DFT results

compound	case	functional	remark	O 1s binding energy shift without final-state effects, relative to the O average in the defect-free film [eV]	initial-state ΔBE(O 1s) vs. the same atom without the defect [eV]
amorphous form of In2O3	O atom (bonded to 4 In; 2.90 Å from the defect) at interstitial H (charge -1; as a hydroxyl; nearest metals In at 2.6 Å, In at 2.7 Å, In at 2.7 Å, In at 2.7 Å and In at 2.9 Å)	r2SCAN meta-GGA	not checked against measurements; a learned potential made the glass; it may ionize in a larger cell; metals trap two of the electrons, and in HSE06 such forms are almost never as stable as charge +1; without the cell's charged background, about 0.2 eV higher per unit of positive charge; with the core hole its sign may differ	0.30	0.07
a-InGaZnO (In:Ga:Zn = 3:2:1)	O atom (bonded to 1 In and 2 Ga; 3.93 Å from the defect) at an O vacancy (charge +2; the missing O was bonded to 1 In and 2 Ga; nearest metals In at 1.9 Å, Ga at 2.2 Å, Ga at 2.7 Å, Ga at 3.4 Å and Ga at 3.5 Å)	r2SCAN meta-GGA	not checked against measurements; a learned potential made the glass; includes a lasting rearrangement of the glass; without the cell's charged background, about 0.2 eV higher per unit of positive charge; with the core hole its sign may differ	-0.65	-0.62
a-InZnO (In:Zn = 1:5)	O atom (bonded to 4 Zn; 2.78 Å from the defect) at an O vacancy with one H 2.3 Å away (charge -1; as H on metal; the missing O was bonded to 1 In and 4 Zn; the metals nearest to the vacant site are Zn at 1.5 Å, Zn at 1.7 Å, Zn at 2.0 Å, Zn at 2.4 Å and In at 2.4 Å)	r2SCAN meta-GGA	not checked against measurements; a learned potential made the glass; it may ionize in a larger cell; metals trap two of the electrons, and in HSE06 such forms are almost never as stable as charge +1; without the cell's charged background, about 0.2 eV higher per unit of positive charge; with the core hole its sign may differ	-0.23	-0.05
a-InGaZnO (In:Ga:Zn = 2:3:1)	O atom (bonded to 1 In and 2 Ga; 2.42 Å from the defect) at an O vacancy (charge 0; the missing O was bonded to 2 In and 1 Ga; nearest metals Ga at 1.5 Å, In at 1.7 Å, In at 2.5 Å, Ga at 2.8 Å and Zn at 3.1 Å)	r2SCAN meta-GGA	not checked against measurements; a learned potential made the glass; with the core hole its sign may differ	-0.06	0.23
amorphous In-Zn oxide (In:Zn = 5:1)	O atom (neighbours In at 2.13 Å (which has 5 O), In at 2.16 Å (5 O), In at 2.20 Å (6 O), In at 2.42 Å (6 O); 3.38 Å from the defect) at an O vacancy holding two H (charge 0; as two H on metals; the missing O was bonded to 2 In and 1 Zn; nearest metals Zn at 2.0 Å, In at 2.2 Å, In at 2.5 Å, Zn at 2.7 Å and In at 3.5 Å)	r2SCAN meta-GGA	not checked against measurements; a learned potential made the glass; includes a lasting rearrangement of the glass; with the core hole its sign may differ	-0.02	0.48
a-GaZnO (Ga:Zn = 1:5)	O atom (bonded to 1 Ga and 3 Zn; 3.01 Å from the defect) at an O vacancy with one H 2.3 Å away (charge -1; as H on metal; the missing O was bonded to 1 Ga and 3 Zn; the metals nearest to the vacant site are Zn at 1.3 Å, Ga at 1.5 Å, Zn at 2.0 Å, Zn at 2.4 Å and Zn at 3.5 Å)	r2SCAN meta-GGA	not checked against measurements; a learned potential made the glass; metals trap two of the electrons, and in HSE06 such forms are almost never as stable as charge +1; without the cell's charged background, about 0.2 eV higher per unit of positive charge; with the core hole its sign may differ	-0.17	-0.05
amorphous In-Ga-Zn oxide (In:Ga:Zn = 2:1:3)	O atom (bonded to 1 Ga and 3 Zn; 3.08 Å from the defect) at interstitial H (charge +1; as a hydroxyl; nearest metals Zn at 2.3 Å, Zn at 2.5 Å, Zn at 2.5 Å, Zn at 2.6 Å and Ga at 2.8 Å)	r2SCAN meta-GGA	not checked against measurements; a learned potential made the glass; without the cell's charged background, about 0.2 eV higher per unit of positive charge; with the core hole its sign may differ	-0.09	0.22
a-InGaZnO (In:Ga:Zn = 1:1:2)	O atom (bonded to 1 In, 1 Ga and 2 Zn; 2.82 Å from the defect) at an O vacancy holding two H (charge +2; as one H on metal and a hydroxyl; the missing O was bonded to 2 In and 2 Zn; nearest metals Zn at 1.9 Å, In at 2.2 Å, In at 2.5 Å, Zn at 2.6 Å and Ga at 3.3 Å)	r2SCAN meta-GGA	not checked against measurements; a learned potential made the glass; without the cell's charged background, about 0.2 eV higher per unit of positive charge; with the core hole its sign may differ	0.45	0.21